We ran PBEsol on r2SCAN+rVV10 geometries on a freestanding (111)-oriented HfO₂ thin film 5 cation layers thick, cut from the ferroelectric orthorhombic Pca2_1 phase (polar axis c, with 1 × (O²⁻ added on the positive face and O²⁻ taken off on the negative face) per 45 Å² cell) (remark: not checked against measurements) and found that its parent-crystal ΔE vs. bulk monoclinic (P21/c) is 60.0 meV per cation and its vacuum level (VL) offset of the +P face with respect to the −P face is 0.78 eV.
We ran LDA on r2SCAN+rVV10 geometries on a free-standing (100) film of 8 cation layers cut from tetragonal (P42/nmc) ZrO2 (indexed on a 3.6 × 3.6 × 5.2 Å cell, bare) (remark: not checked against measurements) and found that its parent-crystal ΔE vs. bulk monoclinic (P21/c) is 54.7 meV per cation.
When a freestanding (001)-oriented tetragonal Hf₀.₅Zr₀.₅O₂ (P42/nmc) thin film with a thickness of 6 cation layers (indexed with a = 3.6 Å, b = 3.6 Å, c = 5.2 Å, Hf and Zr on alternating planes, each surface with 2 × (2 F in place of one O) per 26 Å²) is calculated with HSE06 on r2SCAN+rVV10 geometries (remark: not checked against measurements), the parent-crystal ΔE vs. bulk monoclinic (P21/c) is 124.3 meV per cation.